crystal, symmetry, case, method, remark, result, measured
Mg3ZnS4, Pm-3m, "neutral S vacancy (next to 6 Mg), 32-atom cell, from the pure elements", DFT-r2SCAN, doubtful: it includes the strain energy of another functional's geometry, energy of formation 4.40 eV, -
MgNSe3, -, "neutral magnesium vacancy (V_Mg) in a sheet, 30-atom supercell, referenced to the pure elements", DFT (LDA), doubtful: it includes the strain energy of another functional's geometry, energy of formation 3.46 eV, -
(10-10) Nb2Ta2BC surface, P-3m1, 5.4 Å thick film, DFT (LDA), -, average nearest-neighbor distance 2.229 Å; film thickness (nucleus to nucleus) 4.522 Å; shortest nearest-neighbor distance 2.163 Å, -
(101) tetragonal Fe2B surface, I4/mcm, 8.0 Å thick film, r2SCAN+rVV10, doubtful: it includes the strain energy of another functional's geometry, E_surf 2.95 J/m^2, -
beta-BiAsO4, -, "neutral bismuth vacancy (V_Bi), 24-atom supercell, referenced to the pure elements", SevenNet-l3i5+D3(BJ) (machine-learned potential), -, energy of formation 8.13 eV, -
MoSSe, P-3m1, "sheet, 5 layers", DFT (LDA), -, calculated minimum direct band gap 1.603 eV, -
(0001) GaInO3 surface, R-3, 14.1 Å thick film, vdW-DF-C09, -, IP 6.29 eV, -
(11-20) InN surface, -, 7.1 Å thick film, DFT-PBEsol, -, E_surf 1.44 J/m^2, -
(110) CdCoIrSi surface, P4mm, 8.0 Å thick film, DFT (LDA), -, DOS within ~0.2 eV of EF 0.830 states/eV per atom; spin polarization near the Fermi level -27.28 %; maximum local spin moment 0.550 μB, -
(0001) hcp Ni surface, -, 4.1 Å thick film, DFT-PBEsol, -, work function φ 5.10 eV, Ni (Fm-3m): work function 5.04 eV
AlSb, -, "(110) film, about 13 Å thick, with P for the outermost Sb", r2SCAN+rVV10, -, IP 5.14 eV, -
K, Fm-3m, "neutral O interstitial, 27-atom cell", DFT-PBEsol, -, largest atomic shift in the host crystal 0.634 Å, -